crystal & space group & system & functional & remark & result \\
\hline
In$_{4}$NPAs$_{2}$ & Pmm2 & Sb-on-P substitution, substituted fraction x = 1/4 & MS-PBEl & doubtful: it includes the strain energy of another functional's geometry & substitutional energy 0.35 eV \\
CdHg$_{2}$ZnS$_{4}$ & I$\bar{4}$2m & (100) facet, 5.7 Å slab & LDA & - & calculated band gap 1.18 eV \\
Sc$_{5}$SiSe$_{4}$ & I4/m & (100) facet, 17.1 Å slab & HSE06 & - & electron work function 2.87 eV \\
CaAuBi$_{2}$ & I4/mmm & (100) facet, 4.7 Å slab & PBEsol & - & electron work function 3.86 eV \\
hexagonal perovskite CsVCl$_{3}$ & - & (10$\bar{1}$0) facet, 12.4 Å slab & r2SCAN & not the ground state & VBM depth below vacuum 2.96 eV \\
A15 Mo$_{3}$Ir & - & Sc-on-Ir substitution, substituted fraction x = 1/8 & GAM & doubtful: it includes the strain energy of another functional's geometry & substitutional energy 1.21 eV \\
Ti$_{3}$Nb$_{3}$Si$_{4}$ & Amm2 & - & vdW-DF3-opt1 & - & DOS near E$_{F}$ (about ±0.4 eV) 0.426 states/eV per atom \\
RbTlS$_{5}$ & Cm & Cl-on-S substitution (site 3 of 3), substituted fraction x = 1/20 & r2SCAN & - & substitutional energy 0.10 eV \\
ScOF & Fddd & neutral missing O atom, 48-atom host supercell, chemical potentials taken from the elemental phases & r2SCAN & - & E$_{f}$ 7.02 eV \\
Nb4RhPt3 & P4/mmm & Zr substituting for Nb (next to 4 Nb and 8 Pt), 1 in 16 & PBEsol & doubtful & substitutional energy -0.42 eV \\
LiAuH2 & R-3m & (10-10) surface, 9.1 Å film & PBEsol & - & calculated E$_{g}$ (direct) 0.946 eV \\
Ti$_{6}$RuAlC$_{4}$ & P$\bar{6}$m2 & neutral missing Ti atom (site 3 of 3), supercell size: 48 atoms & HSE06 & - & DOS near E$_{F}$ (about ±0.4 eV) 0.308 states/eV per atom \\